Calculated properties

(001)-oriented Mg6Pt5Ag surface (#10), 13.7 Å film
functional: GGA-PBEsol
E_surf: 1.35 J/m^2

(101)-oriented Pu2Pd2In surface (#127), 3.5 Å film
functional: LDA+SOC
remark: not the ground state; doubtful: it includes the strain energy of another functional's geometry
E_surf: 1.55 J/m^2

Zn4SSe2Te (R3m), (11-20) surface, 10.0 Å film
functional: HSE
E_surf: 0.27 J/m^2

(100)-oriented LaNi9In2 surface (#127), 8.2 Å film
functional: HSE
remark: doubtful: it includes the strain energy of another functional's geometry
E_surf: 1.38 J/m^2

(11-20)-oriented FePd3 surface (#166), 6.8 Å film
functional: GGA-PBEsol
E_surf: 2.02 J/m^2

(001)-oriented Pd6Au3In2Sb surface (#71), 19.3 Å film
functional: GGA-PBEsol
E_surf: 1.34 J/m^2

Pt2NiCu3 (C2/m), (110) surface, 10.1 Å film
functional: PET-OMat-S (machine-learned potential)
E_surf: 2.05 J/m^2

(100)-oriented In3P2As surface (#31), 10.5 Å film
functional: GGA-PBEsol
E_surf: 0.63 J/m^2